crystal  symmetry  method  result
Sc6Pt5Ga  P2/m  DFT (r2SCAN)  number of electrons in occupied 4p states per Ga atom 2.7; mean energy of the filled gallium 4p states measured from the Fermi level -2.76 eV
TlUSe3  C2/m  r2SCAN+rVV10  number of electrons in occupied 4p states per Se atom 4.3; occupied Se 4p band centre relative to the VBM -2.18 eV
Cs2Zn3GeP4  C222  r2SCAN+rVV10  number of electrons in occupied 4p states per Ge atom 2.5; number of electrons in occupied 3p states per P atom 4.4; occupied P 3p band centre relative to the VBM -2.45 eV
C15H10BrFO3S  P-1  r2SCAN+rVV10  number of electrons in occupied 3p states per S atom 1.6; occupied S 3p band centre relative to the VBM -7.35 eV; number of electrons in occupied 4p states per Br atom 5.0; occupied Br 4p band centre relative to the VBM -2.27 eV; number of electrons in occupied 2p states per F atom 5.2; occupied F 2p band centre relative to the VBM -6.02 eV
Na2YSbSe4  P2/m  r2SCAN+rVV10  number of electrons in occupied 4d states per Y atom 1.8; number of electrons in occupied 5s states per Sb atom 2.0; occupied Sb 5s band centre relative to the VBM -8.02 eV; number of electrons in occupied 5p states per Sb atom 2.3; number of electrons in occupied 4p states per Se atom 4.8; occupied Se 4p band centre relative to the VBM -2.30 eV
BaFe2O(BO3)2  R32  r2SCAN+U  number of electrons in occupied 5p states per Ba atom 5.9; occupied Ba 5p band centre relative to the VBM -10.40 eV; number of electrons in occupied 3d states per Fe atom 5.7; occupied Fe 3d band centre relative to the VBM -4.74 eV; number of electrons in occupied 2p states per B atom 1.0; occupied B 2p band centre relative to the VBM -4.30 eV
Sr4Th3UN8  R-3m  DFT (r2SCAN)  number of electrons in occupied 5f states per U atom 2.6; mean energy of the filled uranium 5f states measured from the Fermi level -2.09 eV; number of electrons in occupied 2p states per N atom 4.2; mean energy of the filled nitrogen 2p states measured from the Fermi level -3.17 eV
Y2MoO4(SeO3)2  P-1  DFT (r2SCAN)  number of electrons in occupied 2p states per O atom 4.8; occupied O 2p band centre relative to the VBM -2.75 eV